Crystal  Symmetry  Case  Functional  Remark  Result  expt.
Ti₂AlC MAX phase  P6₃/mmc  -  MS2  -  theoretical Eg 0.0 eV  band gap = 0 eV (MAX phase, a metal, no gap)
tetragonal TiPd₂  I4/mmm  +3% uniaxial strain along [100]  vdW-DF2  -  lowest zone-centre optic mode frequency (negative when imaginary) 110.8 1/cm  -
CuInSnTe3Se  P1  -  DFT (PBEsol)  without LO-TO splitting  ω_max(Γ) 201 1/cm  -
Ti3V  Cmcm  -  DFT (r2SCAN)  -  cell volume per atom 16 Å3/atom  -
Ti2MnB2  Cmmm  -  TM  -  near-Fermi-level density of states (DOS, window half-width ≈ 0.2 eV) 0.448 states/eV per atom  -
tetragonal Tl₂CdGeS₄  I4̄2m  -  DFT (r2SCAN)  without LO-TO splitting  ω_max(Γ) 377 1/cm  -
tetragonal Sr₂MgO₂ClBr  I4mm  -  MACE-MPA-0 (machine-learned potential)  -  compression modulus 41 GPa  -
cubic NaSrAlH₆  F4̄3m  -  OFR2  -  theoretical Eg 2.9 eV  -
LiAg2NbSe2S2  P2  -  hybrid DFT (HSE06)  -  average distance between Se and its 4 nearest neighbours 2.594 Å; average distance between S and its 4 nearest neighbours 2.472 Å  -
rhombohedral TiW₂Nb₃C₃  R3  -  DFT (r2SCAN)  -  cell volume per atom 13 Å3/atom  -
Ta2MoAu  Fm-3m  -  DFT (LDA)  -  lowest zone-centre optic mode frequency (negative when imaginary) 118.4 1/cm  -
Sn2Se3Te  P3m1  -  r2SCAN+D3(BJ)  -  cell volume per atom 28 Å3/atom  -